DFT results

Within r²SCAN, an O atom (bonded to 2 Ga and 1 Zn; 3.56 Å from the defect) at interstitial H (charge -1; as a hydroxyl; nearest metals Ga at 2.4 Å, In at 2.5 Å, Zn at 2.5 Å, In at 2.8 Å and In at 2.8 Å) in amorphous InGaZnO4 (cooled at 270 K/ps) (remark: such values missed their lab check; a learned potential made the glass; metals trap two of the electrons, and in HSE06 such forms are almost never as stable as charge +1; includes a lasting rearrangement of the glass) is found to have a ¹⁷O quadrupole coupling constant (C_Q) of 5.57 MHz and an asymmetry η_Q of the quadrupole coupling tensor of 0.57.
An O atom (bonded to 2 Ga and 1 Zn at 1.84 to 2.01 Å) in amorphous In-Ga-Zn oxide (In:Ga:Zn = 1:3:6) (defect-free, quenched sample 1) was studied in LAK on r²SCAN geometries (remark: such values missed their lab check; a learned potential made the glass), where its ¹⁷O quadrupole coupling constant (C_Q) equals 4.88 MHz.